First-principles data

When Ga5As5H5IBr4 (Pmn21) is calculated with r2SCAN+rVV10 with independent particles and HSE06's gap, where absorption reaches 1 per μm, the absorption onset (α = 1 μm⁻¹) is 2.85 eV.

When the (111) facet of Cu₃Ge₅P₆ (No. 217) is calculated with r2SCAN+rVV10 (remark: may be polar), the E_surf is 1.13 J/m^2.

When BaZn₃Ga (No. 107) is calculated with r2SCAN meta-GGA, the enthalpy of formation is -0.29 eV atom⁻¹.

We ran HSEsol on Na₂PdH₆ (No. 225) and found that its theoretical energy band gap is 3.75 eV.